{"formula": "amorphous In-Ga oxide (In:Ga = 1:2)", "case": "O atom (bonded to 3 Ga; 2.58 Å from the defect) at an O vacancy holding one H (charge -1; as H on metal; the missing O was bonded to 1 In and 2 Ga; nearest metals Ga at 1.7 Å, Ga at 1.9 Å, In at 2.2 Å, In at 3.2 Å and Ga at 3.5 Å)", "xc": "LAK on r2SCAN geometries", "remark": "such values missed their lab check; a learned potential made the glass; the structure isn't a minimum in HSE06; metals trap two of the electrons, and in HSE06 such forms are almost never as stable as charge +1", "quadrupole coupling C_Q of ¹⁷O [MHz]": 6.39}
{"formula": "amorphous mixed oxide of indium, gallium and zinc in the atomic proportions 2:3:1", "case": "O atom (bonded to 2 In, 1 Ga and 1 Zn; 3.05 Å from the defect) at an O vacancy (charge 0; the missing O was bonded to 2 In and 1 Ga; nearest metals Ga at 1.5 Å, In at 2.4 Å, In at 2.5 Å, Zn at 2.9 Å and Ga at 2.9 Å)", "xc": "LAK on r2SCAN geometries", "remark": "such values missed their lab check; a learned potential made the glass", "quadrupole coupling C_Q of ¹⁷O [MHz]": -1.95}
{"formula": "non-crystalline In-Ga oxide of metal composition In:Ga = 2:1", "case": "O atom (bonded to 2 In and 1 Ga; to 3 In without the defect; 2.40 Å from the defect) at interstitial H (charge -1; as H on metal; nearest metals In at 1.8 Å, In at 2.0 Å, Ga at 2.7 Å, In at 3.5 Å and In at 3.6 Å)", "xc": "LAK on r2SCAN geometries", "remark": "such values missed their lab check; a learned potential made the glass; usually not the lowest form at this charge; includes a lasting rearrangement of the glass", "quadrupole coupling C_Q of ¹⁷O [MHz]": 5.44}
{"formula": "non-crystalline Ga-Zn oxide of metal composition Ga:Zn = 2:1", "case": "O atom (bonded to 3 Ga and 1 Zn at 1.91 to 2.10 Å), quenched structure 3, no defects", "xc": "r2SCAN with semicore states", "remark": "such values missed their lab check; a learned potential made the glass; the sign means little, as η is near 1", "quadrupole coupling C_Q of ¹⁷O [MHz]": 2.72}
{"formula": "amorphous Ga-Zn oxide (Ga:Zn = 1:5)", "case": "O atom (bonded to 1 Ga and 2 Zn at 1.82 to 1.97 Å) (the lower in coupling of 2 such), defect-free, quenched sample 4", "xc": "LAK on r2SCAN geometries", "remark": "such values missed their lab check; a learned potential made the glass", "quadrupole coupling C_Q of ¹⁷O [MHz]": 3.79}
{"formula": "amorphous mixed oxide of indium, gallium and zinc in the atomic proportions 5:1:6", "case": "O atom (bonded to 1 In and 3 Zn; 3.11 Å from the defect) at interstitial H (charge -1; as a hydroxyl; nearest metals Zn at 2.2 Å, Zn at 2.4 Å, In at 2.5 Å, Zn at 2.7 Å and In at 2.7 Å)", "xc": "r2SCAN meta-GGA", "remark": "such values missed their lab check; a learned potential made the glass; it may ionize in a larger cell; metals trap two of the electrons, and in HSE06 such forms are almost never as stable as charge +1; the sign means little, as η is near 1", "quadrupole coupling C_Q of ¹⁷O [MHz]": -3.44, "field-gradient asymmetry η": 0.92}
{"formula": "amorphous mixed oxide of indium, gallium and zinc in the atomic proportions 4:1:1", "case": "O atom (neighbours In at 2.12 Å (which has 6 O), In at 2.15 Å (4 O), In at 2.22 Å (6 O), In at 2.33 Å (5 O); 2.38 Å from the defect) at an O vacancy (charge 0; the missing O was bonded to 4 In; nearest metals In at 1.6 Å, In at 1.9 Å, In at 2.0 Å, In at 2.7 Å and In at 3.6 Å)", "xc": "LAK on r2SCAN geometries", "remark": "such values missed their lab check; a learned potential made the glass", "quadrupole coupling C_Q of ¹⁷O [MHz]": 2.30, "field-gradient asymmetry η": 0.65}
{"formula": "amorphous mixed oxide of indium, gallium and zinc in the atomic proportions 1:4:1", "case": "O atom (bonded to 1 In, 1 Ga and 1 Zn at 1.80 to 2.12 Å), quenched structure 3, no defects", "xc": "LAK on r2SCAN geometries", "remark": "such values missed their lab check; a learned potential made the glass", "quadrupole coupling C_Q of ¹⁷O [MHz]": 5.15}
{"formula": "amorphous mixed oxide of indium, gallium and zinc in the atomic proportions 1:3:2", "case": "O atom (bonded to 1 In and 3 Ga; to 1 In and 2 Ga without the defect; 3.40 Å from the defect) at an O vacancy (charge 0; the missing O was bonded to 3 Ga; nearest metals Ga at 1.6 Å, Ga at 2.5 Å, Zn at 2.6 Å, Ga at 2.6 Å and Ga at 3.3 Å)", "xc": "LAK on r2SCAN geometries", "remark": "such values missed their lab check; a learned potential made the glass", "quadrupole coupling C_Q of ¹⁷O [MHz]": 2.01}
{"formula": "amorphous mixed oxide of indium, gallium and zinc in the atomic proportions 1:2:1", "case": "O atom (bonded to 1 In, 1 Ga and 2 Zn; 2.98 Å from the defect) at an O vacancy holding one H (charge +1; as H on metal; the missing O was bonded to 1 In, 1 Ga and 1 Zn; nearest metals Zn at 2.0 Å, Ga at 2.0 Å, In at 2.9 Å, Ga at 3.1 Å and Ga at 3.2 Å)", "xc": "r2SCAN meta-GGA", "remark": "such values missed their lab check; a learned potential made the glass", "quadrupole coupling C_Q of ¹⁷O [MHz]": 3.02, "field-gradient asymmetry η": 0.74}
{"formula": "non-crystalline In-Ga oxide of metal composition In:Ga = 1:5", "case": "O atom (bonded to 1 In and 2 Ga; 3.74 Å from the defect) at an O vacancy holding two H (charge 0; as two H on metals; the missing O was bonded to 1 In and 2 Ga; nearest metals Ga at 1.6 Å, Ga at 2.1 Å, In at 2.4 Å, Ga at 3.2 Å and Ga at 3.6 Å)", "xc": "r2SCAN meta-GGA", "remark": "such values missed their lab check; a learned potential made the glass", "quadrupole coupling C_Q of ¹⁷O [MHz]": 5.74, "field-gradient asymmetry η": 0.20}
{"formula": "amorphous mixed oxide of indium, gallium and zinc in the atomic proportions 2:1:2", "case": "O atom (bonded to 2 In and 2 Ga; 2.84 Å from the defect) at an O vacancy holding two H (charge 0; as two H on metals; the missing O was bonded to 2 In and 1 Zn; nearest metals Zn at 2.0 Å, In at 2.1 Å, Zn at 2.9 Å, In at 3.1 Å and Zn at 3.4 Å)", "xc": "r2SCAN meta-GGA", "remark": "such values missed their lab check; a learned potential made the glass; includes a lasting rearrangement of the glass", "quadrupole coupling C_Q of ¹⁷O [MHz]": 2.11, "field-gradient asymmetry η": 0.80}
{"formula": "amorphous mixed oxide of indium, gallium and zinc in the atomic proportions 2:1:3", "case": "O atom (bonded to 1 In, 2 Ga and 1 Zn; 3.34 Å from the defect) at interstitial H (charge -1; as H on metal; nearest metals Zn at 1.7 Å, In at 1.9 Å, Zn at 2.9 Å, Zn at 3.4 Å and Ga at 3.5 Å)", "xc": "r2SCAN meta-GGA", "remark": "such values missed their lab check; a learned potential made the glass; usually not the lowest form at this charge; includes a lasting rearrangement of the glass", "quadrupole coupling C_Q of ¹⁷O [MHz]": 2.59, "field-gradient asymmetry η": 0.81}
{"formula": "amorphous mixed oxide of indium, gallium and zinc in the atomic proportions 3:2:1", "case": "O atom (bonded to 1 In and 2 Ga at 1.81 to 2.34 Å), quenched structure 8, no defects", "xc": "r2SCAN with semicore states", "remark": "such values missed their lab check; a learned potential made the glass", "quadrupole coupling C_Q of ¹⁷O [MHz]": 5.30}
{"formula": "non-crystalline In-Zn oxide of metal composition In:Zn = 5:1", "case": "O atom (bonded to 2 In and 2 Zn; 3.02 Å from the defect) at interstitial H (charge -1; as H on metal; nearest metals In at 1.8 Å, In at 1.9 Å, In at 2.1 Å, Zn at 3.1 Å and In at 3.4 Å)", "xc": "r2SCAN meta-GGA", "remark": "such values missed their lab check; a learned potential made the glass; the structure isn't a minimum in HSE06; usually not the lowest form at this charge", "quadrupole coupling C_Q of ¹⁷O [MHz]": -1.94, "field-gradient asymmetry η": 0.40}
{"formula": "amorphous mixed oxide of indium, gallium and zinc in the atomic proportions 1:3:6", "case": "O atom (bonded to 2 Ga and 2 Zn at 1.90 to 2.32 Å), quenched structure 8, no defects", "xc": "LAK on r2SCAN geometries", "remark": "such values missed their lab check; a learned potential made the glass", "quadrupole coupling C_Q of ¹⁷O [MHz]": -3.77}
{"formula": "non-crystalline In-Zn oxide of metal composition In:Zn = 1:3", "case": "O atom (bonded to 3 Zn; to 1 In and 3 Zn without the defect; 2.14 Å from the defect) at interstitial H (charge -1; as a hydroxyl; nearest metals In at 2.6 Å, Zn at 2.7 Å, In at 2.7 Å, Zn at 2.9 Å and Zn at 2.9 Å)", "xc": "LAK on r2SCAN geometries", "remark": "such values missed their lab check; a learned potential made the glass; it may ionize in a larger cell; metals trap two of the electrons, and in HSE06 such forms are almost never as stable as charge +1; includes a lasting rearrangement of the glass; the sign means little, as η is near 1", "quadrupole coupling C_Q of ¹⁷O [MHz]": -2.90}
{"formula": "amorphous In-Ga oxide (In:Ga = 3:1)", "case": "O atom (bonded to 4 In; 3.16 Å from the defect) at an O vacancy holding one H (charge -1; as H on metal; the missing O was bonded to 4 In; nearest metals In at 2.0 Å, In at 2.3 Å, In at 2.3 Å, In at 2.3 Å and In at 3.6 Å)", "xc": "r2SCAN meta-GGA", "remark": "such values missed their lab check; a learned potential made the glass; it may ionize in a larger cell; metals trap two of the electrons, and in HSE06 such forms are almost never as stable as charge +1", "quadrupole coupling C_Q of ¹⁷O [MHz]": -3.49, "field-gradient asymmetry η": 0.31}
{"formula": "amorphous Ga2O3", "case": "O atom (bonded to 3 Ga at 1.85 to 1.95 Å) (the 2nd highest in coupling of 3 such), defect-free, quenched sample 6", "xc": "r2SCAN with semicore states", "remark": "such values missed their lab check; a learned potential made the glass", "quadrupole coupling C_Q of ¹⁷O [MHz]": 5.60}
{"formula": "amorphous In-Zn oxide (In:Zn = 2:1)", "case": "O atom (bonded to 3 In; 3.39 Å from the defect) at an O vacancy holding two H (charge 0; as two H on metals; the missing O was bonded to 4 In; nearest metals In at 1.9 Å, In at 2.1 Å, In at 2.4 Å, In at 2.6 Å and In at 3.4 Å)", "xc": "HSE06 on r2SCAN geometries", "remark": "such values missed their lab check; a learned potential made the glass", "quadrupole coupling C_Q of ¹⁷O [MHz]": 5.83}
{"formula": "non-crystalline In-Zn oxide of metal composition In:Zn = 1:2", "case": "O atom (bonded to 4 In at 2.18 to 2.25 Å), quenched structure 5, no defects", "xc": "LAK on r2SCAN geometries", "remark": "such values missed their lab check; a learned potential made the glass", "quadrupole coupling C_Q of ¹⁷O [MHz]": 1.79}
{"formula": "amorphous In-Ga-Zn oxide (In:Ga:Zn = 3:1:1)", "case": "O atom (bonded to 3 In; 2.82 Å from the defect) at an O vacancy with one H 2.8 Å away (charge -1; as H on metal; the missing O was bonded to 3 In; the metals nearest to the vacant site are In at 1.6 Å, In at 1.8 Å, In at 2.3 Å, In at 3.2 Å and Ga at 3.6 Å)", "xc": "HSE06 on r2SCAN geometries", "remark": "such values missed their lab check; a learned potential made the glass; it may ionize in a larger cell; metals trap two of the electrons, and in HSE06 such forms are almost never as stable as charge +1", "quadrupole coupling C_Q of ¹⁷O [MHz]": 4.99}
{"formula": "amorphous InGaZnO₄", "case": "O atom (bonded to 1 In and 2 Ga; 3.14 Å from the defect) at an O vacancy holding one H (charge -1; as H on metal; the missing O was bonded to 2 Ga and 1 Zn; nearest metals Ga at 1.5 Å, Ga at 1.5 Å, Zn at 2.0 Å, Zn at 3.8 Å and In at 3.8 Å)", "xc": "LAK on r2SCAN geometries", "remark": "such values missed their lab check; a learned potential made the glass; metals trap two of the electrons, and in HSE06 such forms are almost never as stable as charge +1", "quadrupole coupling C_Q of ¹⁷O [MHz]": 5.47}
{"formula": "non-crystalline In-Zn oxide of metal composition In:Zn = 1:1", "case": "O atom (bonded to 2 In and 1 Zn; 3.61 Å from the defect) at interstitial H (charge +1; as a hydroxyl; nearest metals In at 2.4 Å, Zn at 2.4 Å, In at 2.7 Å, Zn at 2.7 Å and In at 2.7 Å)", "xc": "HSE06 on r2SCAN geometries", "remark": "such values missed their lab check; a learned potential made the glass", "quadrupole coupling C_Q of ¹⁷O [MHz]": 4.71}